Computed values

Q: What does GGA-PBEsol give for the point defect Mo_{Fe} in ScMnFe4 [F-43m] (x_Mo = 6.25%)?
A: The mean density of states in a window of roughly ±0.4 eV centred on EF is 0.994 states/eV per atom, the spin polarisation near the Fermi level is 21.95 %, the net magnetic moment of the simulation cell (spin only) is 35.58 Bohr magnetons and the largest local magnetic moment (spin contribution) is 3.230 Bohr magnetons.

Q: What does r2SCAN+D3(BJ) give for Mg3BeC2 [Pn-3m]?
A: The theoretical bandgap is 1.07 eV.

Q: What does SevenNet-l3i5 (machine-learned potential) give for the (110) surface of Ca5Mg [P4/mmm] (8.4 Å film)?
A: The surface energy per unit area is 0.32 J m⁻².

Task: estimate the PET-MAD-S 1.6 (machine-learned potential) result for CdHg2Zn2Se5 [R3m].
Answer: atomic volume 26.7 Å³/atom

Q: What does GGA-PBEsol give for the point defect Sn_{Si} in Nb4SiC2P [P-6m2] (on 1 of 4 sublattice sites)?
A: The substitution energy E_sub is 0.87 eV.

Q: What does DFT-LDA give for Ti6SnSb2(10-10) [P-62m] (film 18.6 angstroms in thickness)?
A: The work function is 3.97 eV.

Task: estimate the MS2 result for Hf3Ir2PdZnIn2 [Amm2] (remark: doubtful: it includes the strain energy of another functional's geometry).
Answer: formation energy from the elements -0.67 eV per atom

Task: estimate the r²SCAN result for Cu3InO6 [Cmmm].
Answer: mean density of states in a window of roughly ±0.4 eV centred on EF 0.194 states/eV per atom, spin polarisation near the Fermi level -22.66 % and largest local magnetic moment (spin contribution) 0.969 Bohr magnetons

Q: What does r²SCAN give for Ca3Au2AgIn3(10-10) [P-62m] (film 6.8 angstroms in thickness)?
A: The work function is 3.05 eV.

Task: estimate the MS1 result for HfTaCrN3 [C2/m] (remark: doubtful: it includes the strain energy of another functional's geometry).
Answer: formation energy from the elements -1.03 eV per atom

Task: estimate the GGA-PBEsol result for a (110)-oriented film of Au2Al (~10 Å thick, outermost Au replaced by Hg).
Answer: work function 4.61 eV

Q: What does LAK give for WMoCuAl5 [P4/mmm]?
A: The mean density of states in a window of roughly ±0.4 eV centred on EF is 0.104 states/eV per atom.

Q: What does HSE03 give for TaRuCu4 [F-43m]?
A: The theoretical bandgap is 0.00 eV.

Q: What does r²SCAN give for Cd2AlGaAs2S2 [Pm]?
A: The atomic volume is 23.9 Å³/atom.

Task: estimate the TM result for Ga2BP3(11-20) [P3m1] (film 7.3 angstroms in thickness).
Answer: ionization energy 5.41 eV

Task: estimate the r²SCAN result for PbCd3Se2Te2 [Pmm2].
Answer: atomic volume 34.7 Å³/atom

Q: What does GGA-PBEsol give for TiVWMn(110) [F-43m] (film 4.2 angstroms in thickness)?
A: The work function is 4.50 eV.

Q: What does r2SCAN+SOC give for the point defect Sb_{Al} in Al [I4/mmm] (on 1 of 36 sublattice sites)?
A: The mean density of states in a window of roughly ±0.4 eV centred on EF is 0.364 states/eV per atom.

Task: estimate the r²SCAN result for Ni5CuAl4(110) [P4/mmm] (film 6.1 angstroms in thickness).
Answer: mean density of states in a window of roughly ±0.2 eV centred on EF 0.571 states/eV per atom

Q: What does PET-OMat-S (machine-learned potential) give for ZrVAg(101) [P4/nmm] (film 11.8 angstroms in thickness)?
A: The surface energy per unit area is 1.50 J m⁻².

Task: estimate the vdW-DF-cx result for MgAg6Bi [P-6m2].
Answer: mean density of states in a window of roughly ±0.4 eV centred on EF 0.335 states/eV per atom

Q: What does r²SCAN give for Na2AgCl3 [Immm] (remark: doubtful)?
A: The hole effective mass (harmonic mean over directions) is 1.472 m0.

Task: estimate the r2SCAN+D3(BJ) result for the point defect Na_{Se} in 2H beta-GaSe (on 1 of 16 sublattice sites).
Answer: cell length a 3.733 Å, unit-cell edge length c 16.30 Å, average of the 3 shortest interatomic distances from the doping site 3.082 Å and lattice volume change on a per-atom basis -0.444 %

Task: estimate the GGA-PBEsol result for the point defect Pd_{Pt}[0] (3-fold site) in Pt2Pd4GeSi2 [P1] (27-atom supercell).
Answer: mean density of states in a window of roughly ±0.4 eV centred on EF 0.218 states/eV per atom

Q: What does HSE06+D3(BJ) give for a 2D sheet of IrSF [P3m1] (number of layers: 1) (remark: doubtful)?
A: The conduction band minimum below the vacuum level is 3.51 eV.

Q: What does GGA-PBEsol give for CoPtNiAl(11-20) [R3m] (film 4.0 angstroms in thickness)?
A: The magnetic moment is 0.54 Bohr magnetons per atom.

Task: estimate the mBEEF result for Ag3Bi3ZrS8 [R-3m] (remark: doubtful: it includes the strain energy of another functional's geometry).
Answer: formation energy from the elements -0.52 eV per atom

Task: estimate the HSE result for the point defect Sb_{Mg} in cubic Mg2Ge (on 1 of 32 sublattice sites).
Answer: theoretical max. energy gap near EF 0.398 eV and theoretical HOMO-LUMO gap 0.000 eV
In experiments on undoped Mg2Ge (antifluorite, Fm-3m), the band gap is 0.54 eV (298 K, indirect).

Task: estimate the PBEsol+DMFT result for TmFe4Si2 [P4_2/mnm].
Answer: largest long-lived d-shell local moment in the paramagnetic state 0.684 Bohr magnetons, maximum instantaneous local moment of a d shell 1.878 Bohr magnetons and QP mass enhancement 1.929

Q: What does HISS give for YFeF6(001) [Fm-3m] (film 8.2 angstroms in thickness)?
A: The ionization energy is 11.06 eV.

Task: estimate the vdW-DF-C09 result for MgLaYAg(110) [P4mm] (film 7.9 angstroms in thickness).
Answer: mean density of states in a window of roughly ±0.2 eV centred on EF 1.211 states/eV per atom

Task: estimate the GGA-PBEsol result for Cu3Ag3Sn2 [Pmm2].
Answer: mean density of states in a window of roughly ±0.4 eV centred on EF 0.261 states/eV per atom